The band of the Si-O stretch of OH bonded to Si (mixed with the motion of the slab's own bonds; the lower in wavenumber of 2 such; 2 modes per cell) at the reacting site after the step O-H* + SiMe2(NMe2)2 → O-SiMe2(NMe2)* + HNMe2 on α-cristobalite SiO2(101) surface with 4.9 single silanol groups per nm² (supercell cross-section 1.6 nm²) was studied in rev-vdW-DF2 (remark: such values missed their lab check in r2SCAN+rVV10; the product may have lower forms), where its harmonic wavenumber (intensity-weighted mean) equals 883 cm-1.
Within r2SCAN+rVV10, the band of the bend of OH bonded to two Zn (one mode per cell) at the reacting site after the step O-H* + O-MoO2Cl* → (O)2MoO2* + HCl (earlier: MoO2Cl2 binds at O-H and loses Cl as HCl) on amorphous InGaZnO4 surface with 6.9 OH groups per nm² (supercell cross-section 1.2 nm²) (remark: such values missed their lab check in r2SCAN+rVV10; one small patch, and a learned potential made the glass; the product may have lower forms) is found to have a harmonic wavenumber of 782 cm-1 and a harmonic wavenumber with D in place of H of 587 cm-1.
Within rev-vdW-DF2, the band of the rock of CH3 bonded to Si (mixed with the rock of CH3 bonded to Si and W; the lower in wavenumber of 2 such; one mode per cell) at the reacting site after the step SiMe3(NMe2) → SiMe3* + NMe2* on bare W(110) (1.1 nm² cell) (remark: such values missed their lab check in r2SCAN+rVV10; the product may have lower forms) is found to have a harmonic wavenumber of 709 cm-1.
Within RPBE at r2SCAN's lattice, the Be_Ga-F_N complex in gallium nitride (charge +1, Cs symmetry, local vibrational mode: the 2nd highest of 5) (remark: may lie within the host's longitudinal optical band) is found to have a harmonic wavenumber of 799 cm-1.
The band of the rock of CH3 bonded to Si (mixed with the antisymmetric Si-C stretch of CH3 bonded to Si; the 3rd highest in wavenumber of 3 such; 2 modes per cell) at the reacting site after the step Si-H* + SiMe3Cl → Si-SiMe3* + HCl on H-terminated Si(100)-(2×1) (one H per dimer atom) (supercell cross-section 1.2 nm²) was studied in rev-vdW-DF2 (remark: the product may have lower forms), where its harmonic wavenumber (intensity-weighted mean) equals 675 cm-1.
The band of the symmetric As-H stretch of AsH2 bonded to Si (one mode per cell) at the reacting site after the step AsH3(g) → AsH2* + H* (at the two atoms of one dimer (bare Si and bare Si)) on clean Si0.25Ge0.75(001)-2×1 (2.5 nm² cell) was studied in rev-vdW-DF2 (remark: the product may have lower forms), where its harmonic wavenumber equals 2037 cm-1.
A gain peak (mostly the symmetric C-H stretch of CH3 bonded to C) in the infrared difference spectrum (after less before, reacting groups only, field normal to the surface, 20 cm-1 line width) of the step Ru(dmbd)(CO)3 → Ru(dmbd)(CO)2* + CO* (dmbd = 2,3-dimethylbutadiene) on clean Al(111) (supercell cross-section 1.1 nm²) was studied in r2SCAN+rVV10 (remark: such values missed their lab check in r2SCAN+rVV10; the product may have lower forms), where its harmonic wavenumber equals 3010 cm-1.
The band of the C-H stretch of CH3 bonded to N (the higher in wavenumber of 2 such; 2 modes per cell) at the reacting site after the step SiMe3(NMe2) → SiMe3* + NMe2* on bare Ge(100), with buckled dimers (p(2×2)) (1.3 nm² cell) was studied in r2SCAN+rVV10 (remark: the product may have lower forms), where its harmonic wavenumber (intensity-weighted mean) equals 2996 cm-1, its anharmonic wavenumber (Morse estimate) equals 2867 cm-1 and its harmonic wavenumber with D in place of H equals 2211 cm-1.
The Mg_Zn-Si_Zn complex in zinc oxide (charge +2, Cs symmetry, local vibrational mode: the highest of 9 found about its light atoms) was studied in HSE06 at r2SCAN's lattice (remark: its lab check passed, but had no case like this; further local modes may be missing), where its harmonic wavenumber equals 852 cm-1.
Within DFT (PBEsol), the band of the up-and-down vibration of H bonded to three Mo (mixed with the in-plane vibration of H bonded to three Mo; one mode per cell) at the reacting site after the step OMe* → H2C=O* + H* (earlier: OMe is adsorbed alone) on clean Mo(110) (supercell cross-section 1.1 nm²) (remark: such values missed their lab check in r2SCAN+rVV10; the product may have lower forms) is found to have a harmonic wavenumber of 1132 cm-1.
Within DFT (r2SCAN), the Mg_In-Si_In complex in indium phosphide (charge 0, Cs symmetry, local vibrational mode: the 2nd highest of 12 found about its light atoms) (remark: further local modes may be missing) is found to have a harmonic wavenumber of 408 cm-1, a harmonic wavenumber (64-site cell, one k-point) of 409 cm-1 and a harmonic wavenumber (³⁰Si in place of ²⁸Si at the defect's Si) of 400 cm-1.
Within r2SCAN+rVV10, the band of the umbrella of CH3 bonded to N (mixed with the antisymmetric deformation of CH3 bonded to N; 2 modes per cell) at the reacting site after the step SiMe3(NMe2) → SiMe3* + NMe2* on bare hexagonal-structure La2O3(0001) slab (supercell cross-section 1.2 nm²) (remark: such values missed their lab check in r2SCAN+rVV10; the product may have lower forms) is found to have a harmonic wavenumber (intensity-weighted mean) of 1419 cm-1.
Within RPBE at r2SCAN's lattice, the P_Si-Ti_Hf complex in hafnium silicate (I41/amd) (charge -1, Cs symmetry, local vibrational mode: the only one, mainly a stretch of O-P) (remark: its lab check passed, but had no case like this; may lie within the host's longitudinal optical band) is found to have a harmonic wavenumber of 1141 cm-1.
C on Si's site next to F on C's site in 4H-SiC (P63mc) (4H polytype, charge +2, Cs symmetry, local vibrational mode: the 2nd highest of 3, mostly of atoms other than the defect's C and F, in a phonon gap) was studied in PBEsol at r2SCAN's lattice (remark: its lab check passed, but had no case like this), where its harmonic wavenumber equals 674 cm-1.
Within DFT (PBEsol), the band of the N-H stretch of hydrogen-bonded NH2 bonded to Hf and Si (the lower in wavenumber of 2 such; one mode per cell) at the reacting site after the step N-HfCl(NH2)2* + NH3 → N-Hf(NH2)3* + HCl (earlier: HfCl4 binds at N-H and loses Cl as HCl, then NH3 replaces the grafted group's Cl with NH2, releasing HCl (twice)) on β-Si3N4(0001) with 6.0 NH2 and 6.0 NH per nm² (1.5 nm² cell) (remark: such values missed their lab check in r2SCAN+rVV10; the product may have lower forms) is found to have a harmonic wavenumber of 3089 cm-1.
Within PBEsol at r2SCAN's lattice, the Al_Y-Ge_Y complex in bixbyite yttrium oxide (charge +1, C1 symmetry, local vibrational mode: the only one found about its light atoms, mostly of atoms other than the defect's Al) (remark: its lab check passed, but had no case like this; may lie within the host's longitudinal optical band) is found to have a harmonic wavenumber of 606 cm-1.
The Be_Ga-v_O complex in beta-gallium oxide (C2/m) (charge +1, at a 4-fold site of Ga and a 3-fold site of O, Cs symmetry, local vibrational mode: the 2nd highest of 2) was studied in HSE06 at r2SCAN's lattice (remark: its lab check passed, but had no case like this), where its harmonic wavenumber equals 912 cm-1.
Within rev-vdW-DF2, the band of the up-and-down vibration of H bonded to three Rh (one mode per cell) at the reacting site before the step F* + H* → HF (earlier: HF dissociates at a bond to H) on clean Rh(111) (supercell cross-section 1.0 nm²) (remark: such values missed their lab check in r2SCAN+rVV10) is found to have a harmonic wavenumber of 1112 cm-1.
Within rev-vdW-DF2, the band of the C-H stretch of CH2 bonded to C and two Ru (the lower in wavenumber of 2 such; one mode per cell) at the reacting site after the step ZnEt2 → ZnEt* + Et* on (2×2)-O/Ru(0001), 0.25 ML in hcp hollow sites (supercell cross-section 1.0 nm²) (remark: such values missed their lab check in r2SCAN+rVV10; the product may have lower forms) is found to have a harmonic wavenumber of 2692 cm-1.
Within RPBE at r2SCAN's lattice, the Ga_As-N_As complex in gallium arsenide (charge -1, Cs symmetry, local vibrational mode: the 2nd highest of 3) (remark: the cell may be too small) is found to have a harmonic wavenumber (64-site cell, one k-point) of 437 cm-1.
Within r2SCAN+rVV10, the band of the rock of CH3 bonded to Si (the highest in wavenumber of 3 such; 3 modes per cell) at the reacting site after the step SiHMe3 → SiMe3* + H* on clean Ir(111) (supercell cross-section 1.0 nm²) (remark: such values missed their lab check in r2SCAN+rVV10; the product may have lower forms) is found to have a harmonic wavenumber (intensity-weighted mean) of 818 cm-1 and a harmonic wavenumber with D in place of H of 672 cm-1.
Within rev-vdW-DF2, the band of the umbrella of CH3 bonded to Si (3 modes per cell) at the reacting site after the step N-H* + SiMe3(NMe2) → N-SiMe3* + HNMe2 on aminated monoclinic HfO2(001), with 3.8 bridging NH2 and 3.8 bridging OH per nm² (1.1 nm² cell) (remark: such values missed their lab check in r2SCAN+rVV10; the product may have lower forms) is found to have a harmonic wavenumber (intensity-weighted mean) of 1233 cm-1.
Within rev-vdW-DF2, the band of the Si-H stretch of SiH bonded to Ge and two Si (mixed with the Si-H stretch of SiH bonded to two Ge and Si; Si-H stretch of SiH bonded to three Ge; one mode per cell) on H/Si0.5Ge0.5(100)-(2×1) with two H per dimer (one on each atom) (supercell cross-section 1.2 nm²) (remark: one random arrangement of the alloy) is found to have a harmonic wavenumber of 2078 cm-1.
Within HSE06 at r2SCAN's lattice, the C_Al-C_Al complex in sapphire (alumina) (charge -2, Ci symmetry, local vibrational mode: the highest of 5, shared by the defect's C and C) (remark: its lab check passed, but had no case like this) is found to have a harmonic wavenumber of 1963 cm-1.
The band of the N-H stretch of hydrogen-bonded NH bonded to three Al (one mode per cell) at the reacting site after the step O-H* + HfCl4 → O-HfCl3* + HCl on OH/H-terminated AlN(10-10) (one OH on each surface Al, one H on each surface N) (supercell cross-section 0.9 nm²) was studied in HSE06-D3(BJ) (remark: the product may have lower forms), where its harmonic wavenumber equals 3343 cm-1.